NiPtHfO$_6$ (P4$_2$nm, #102)
functional: r2SCAN+U
magnitude of C$_Q$(Hf): 1344 MHz
frequency of the uppermost Hf NQR line: 285 MHz

CaCo2P2 (P-3m1)
functional: r²SCAN
magnitude of C$_Q$(Co): 22.4 MHz
frequency of the uppermost Co NQR line: 4.81 MHz
EFG V$_{zz}$ (P): -0.21 ×10²¹ V/m²
η of the EFG at P: 0.00

La$_2$GeBi (Cmcm, #63)
functional: r2SCAN+rVV10
magnitude of C$_Q$(Bi): 18.7 MHz
frequency of the uppermost Bi NQR line: 3.11 MHz

BaRu$_2$Ge$_2$ (Fddd, #70)
functional: r²SCAN
magnitude of C$_Q$(Ru): 59.5 MHz
frequency of the uppermost Ru NQR line: 16.7 MHz
EFG V$_{zz}$ (Ge): 13.5 ×10²¹ V/m²
η of the EFG at Ge: 0.71
magnitude of C$_Q$(Ge): 64.1 MHz
frequency of the uppermost Ge NQR line: 10.2 MHz

V$_2$N (divanadium nitride) (Pbcn, #60)
functional: r²SCAN
magnitude of C$_Q$(N): 0.096 MHz
frequency of the uppermost N NQR line: 0.087 MHz

La2InSn2 (P4/mbm)
functional: r²SCAN
magnitude of C$_Q$(In): 132 MHz
frequency of the uppermost In NQR line: 22.0 MHz
EFG V$_{zz}$ (Sn): -19.1 ×10²¹ V/m²
η of the EFG at Sn: 0.08

Ba$_2$CuAsP (Pmmn, #59)
functional: r2SCAN+rVV10
magnitude of C$_Q$(Cu): 33.9 MHz
frequency of the uppermost Cu NQR line: 17.0 MHz
EFG V$_{zz}$ (As): 18.9 ×10²¹ V/m²
η of the EFG at As: 0.50
magnitude of C$_Q$(As): 142 MHz
frequency of the uppermost As NQR line: 74.1 MHz

HfCo2Ga3 (P6/mmm)
functional: r²SCAN
magnitude of C$_Q$(Co): 30.5 MHz
frequency of the uppermost Co NQR line: 6.53 MHz
EFG V$_{zz}$ (Ga): -9.85 ×10²¹ V/m²
η of the EFG at Ga: 0.62
magnitude of C$_Q$(Ga): 40.7 MHz
frequency of the uppermost Ga NQR line: 21.6 MHz

TiPd$_2$Pt (Cmcm, #63)
functional: r²SCAN
magnitude of C$_Q$(Pd): 82.6 MHz
frequency of the uppermost Pd NQR line: 24.7 MHz

InTiS$_2$ (R$\bar{3}$m, #166)
functional: r²SCAN
magnitude of C$_Q$(Ti): 12.8 MHz
frequency of the uppermost Ti NQR line: 2.74 MHz
EFG V$_{zz}$ (S): 2.30 ×10²¹ V/m²
η of the EFG at S: 0.00
magnitude of C$_Q$(S): 3.86 MHz
frequency of the uppermost S NQR line: 1.93 MHz

C14H15ClN2O (P-1)
functional: r2SCAN+rVV10
magnitude of C$_Q$(Cl): 5.27 MHz
frequency of the uppermost Cl NQR line: 2.79 MHz

Y$_3$MgIn$_2$ (P4/mmm, #123)
functional: r²SCAN
magnitude of C$_Q$(In): 92.1 MHz
frequency of the uppermost In NQR line: 15.3 MHz

MgZr$_2$Ni$_9$ (P4/mmm, #123)
functional: r²SCAN
magnitude of C$_Q$(Zr): 1.33 MHz
frequency of the uppermost Zr NQR line: 0.399 MHz

Li$_3$Co$_2$GaO$_6$ (P$\bar{3}$m1, #164)
functional: r2SCAN+U
magnitude of C$_Q$(Ga): 3.11 MHz
frequency of the uppermost Ga NQR line: 1.55 MHz

TiCoSi (P$\bar{6}$2m, #189)
functional: r²SCAN
magnitude of C$_Q$(Co): 1.58 MHz
frequency of the uppermost Co NQR line: 0.338 MHz

NaIF$_4$ (I4/mcm, #140)
functional: r²SCAN
magnitude of C$_Q$(I): 3891 MHz
frequency of the uppermost I NQR line: 1167 MHz
EFG V$_{zz}$ (F): 14.7 ×10²¹ V/m²
η of the EFG at F: 0.08

Hf$_2$Ta$_2$C$_3$ (C2/m, #12)
functional: r²SCAN
magnitude of C$_Q$(Ta): 829 MHz
frequency of the uppermost Ta NQR line: 177 MHz

iodide sodalite (Na$_4$Al$_3$Si$_3$O$_{12}$I)
functional: r²SCAN
magnitude of C$_Q$(Al): 0.755 MHz
frequency of the uppermost Al NQR line: 0.226 MHz
EFG V$_{zz}$ (Si): 0.39 ×10²¹ V/m²
η of the EFG at Si: 0.00
EFG V$_{zz}$ (O): 6.06 ×10²¹ V/m²
η of the EFG at O: 0.24

Tl2CdCl2F2 (I4/mmm)
functional: r²SCAN
magnitude of C$_Q$(Cl): 12.1 MHz
frequency of the uppermost Cl NQR line: 6.03 MHz
EFG V$_{zz}$ (F): 7.48 ×10²¹ V/m²
η of the EFG at F: 0.15

SrPdSb (I4$_1$md, #109)
functional: r2SCAN+rVV10
magnitude of C$_Q$(Pd): 155 MHz
frequency of the uppermost Pd NQR line: 46.6 MHz
EFG V$_{zz}$ (Sb): -2.98 ×10²¹ V/m²
η of the EFG at Sb: 0.66
magnitude of C$_Q$(Sb): 39.2 MHz
frequency of the uppermost Sb NQR line: 11.0 MHz

CaY$_5$Al$_3$ (P6$_3$/mcm, #193)
functional: r²SCAN
magnitude of C$_Q$(Al): 2.44 MHz
frequency of the uppermost Al NQR line: 0.725 MHz

CaPdAg (Imma, #74)
functional: r²SCAN
magnitude of C$_Q$(Pd): 175 MHz
frequency of the uppermost Pd NQR line: 52.3 MHz
EFG V$_{zz}$ (Ag): -12.5 ×10²¹ V/m²
η of the EFG at Ag: 0.26

Nd$_3$CoGaS$_7$ (P6$_3$, #173)
functional: r²SCAN
magnitude of C$_Q$(Ga): 1.31 MHz
frequency of the uppermost Ga NQR line: 0.659 MHz

TiMnAu$_4$ (P4/mmm, #123)
functional: r²SCAN
magnitude of C$_Q$(Mn): 1.36 MHz
frequency of the uppermost Mn NQR line: 0.408 MHz